Calculated properties

tetragonal CuSiP2 (P-4m2) by PET-OMat-S (machine-learned potential) → K0 92 GPa
hexagonal Pd2CuZn6 (P-62m) by MACE-MPA-0 (machine-learned potential) → K0 98 GPa